First-principles data

Task: estimate the rev-vdW-DF2 result for trigonal ScGe2SbTe5 (space group P3m1) (biaxially strained by +0.75% in the (0001) plane).
Answer: lattice parameter a 4.246 Å, lattice parameter c 16.97 Å, density ρ 5.953 g cm⁻³, mean nearest-neighbor separation 2.938 Å, shortest center-to-vertex distance in the Te coordination polyhedron 2.892 Å and longest Te–neighbour distance in the first coordination sphere 3.268 Å

Q: What does GGA-PBEsol give for monoclinic Ta2WTi (space group C2/m) (C2/m-type order, 44% pairs of dissimilar atoms)?
A: The lattice parameter a is 5.579 Å, the b is 9.078 Å, the lattice parameter c is 2.796 Å, the density ρ is 14.75 g cm⁻³ and the mean nearest-neighbor separation is 2.785 Å.

Task: estimate the GGA-PBE result for TaNb2N3 (space group Amm2) (-1% uniaxial strain along [100]).
Answer: lattice parameter a 5.531 Å, b 2.984 Å, lattice parameter c 15.52 Å, density ρ 10.60 g cm⁻³, mean nearest-neighbor separation 2.203 Å and shortest center-to-vertex distance in the N coordination polyhedron 2.196 Å

Task: estimate the GGA-PBE result for tetragonal Al2ScLaO6 (space group P4/mmm) (under 20 GPa pressure).
Answer: lattice parameter a 3.638 Å, lattice parameter c 7.253 Å, density ρ 5.776 g cm⁻³, mean nearest-neighbor separation 1.950 Å, shortest center-to-vertex distance in the O coordination polyhedron 1.760 Å and longest O–neighbour distance in the first coordination sphere 1.866 Å

Q: What does GGA-PBEsol give for orthorhombic GaSc6N7 (space group Immm) (biaxially strained by -0.5% in the (001) plane)?
A: The lattice parameter a is 3.127 Å, the b is 4.444 Å, the lattice parameter c is 21.94 Å, the density ρ is 4.766 g cm⁻³, the mean nearest-neighbor separation is 2.203 Å and the shortest center-to-vertex distance in the Ga coordination polyhedron is 2.170 Å.

Task: estimate the GGA-PBE result for W2Co2CuAl3 (space group Pmmm) (at 4 GPa).
Answer: lattice parameter a 3.618 Å, b 3.974 Å, lattice parameter c 7.336 Å, density ρ 9.920 g cm⁻³, mean nearest-neighbor separation 2.557 Å and shortest center-to-vertex distance in the W coordination polyhedron 2.551 Å

Q: What does GGA-PBE give for monoclinic ordered Hf0.25Ti0.75Si (space group Pm) (uniaxial strain ∥ [010]: +1%)?
A: The lattice parameter a is 5.073 Å, the b is 3.718 Å, the lattice parameter c is 6.612 Å, the density ρ is 5.786 g cm⁻³, the mean nearest-neighbor separation is 2.521 Å and the shortest center-to-vertex distance in the Si coordination polyhedron is 2.422 Å.

Q: What does GGA-PBEsol give for tetragonal Ni2HfSi2 (space group I4/mmm) (uniaxial strain ∥ [001]: +1%)?
A: The lattice parameter a is 3.696 Å, the lattice parameter c is 9.700 Å, the density ρ is 8.822 g cm⁻³, the mean nearest-neighbor separation is 2.368 Å, the shortest center-to-vertex distance in the Ni coordination polyhedron is 2.246 Å and the longest Ni–neighbour distance in the first coordination sphere is 2.246 Å.

Q: What does GGA-PBE give for tetragonal WVO5 (space group I4mm) (under 6 GPa pressure)?
A: The lattice parameter a is 5.104 Å, the lattice parameter c is 8.685 Å, the density ρ is 4.620 g cm⁻³ and the mean nearest-neighbor separation is 1.803 Å.

Q: What does GGA-PBEsol give for rhombohedral AlSc3Zn2O8 (space group R-3m) (biaxially strained by +1% in the (0001) plane)?
A: The lattice parameter a is 6.162 Å, the lattice parameter c is 14.53 Å, the density ρ is 4.386 g cm⁻³, the mean nearest-neighbor separation is 1.991 Å, the shortest center-to-vertex distance in the Al coordination polyhedron is 1.972 Å and the longest Al–neighbour distance in the first coordination sphere is 1.972 Å.

Q: What does GGA-PBEsol give for trigonal AlGaInN3 (space group P3m1) (uniaxial strain ∥ [0001]: +2.4%)?
A: The lattice parameter a is 3.250 Å, the lattice parameter c is 16.46 Å, the density ρ is 5.595 g cm⁻³, the mean nearest-neighbor separation is 1.978 Å, the shortest center-to-vertex distance in the N coordination polyhedron is 1.889 Å and the longest N–neighbour distance in the first coordination sphere is 2.202 Å.

Task: estimate the GGA-PBE result for orthorhombic MoTi (space group Cmmm) (biaxially strained by +1% in the (001) plane).
Answer: lattice parameter a 3.210 Å, b 4.714 Å, lattice parameter c 4.256 Å, density ρ 7.418 g cm⁻³, mean nearest-neighbor separation 2.665 Å and shortest center-to-vertex distance in the Ti coordination polyhedron 2.665 Å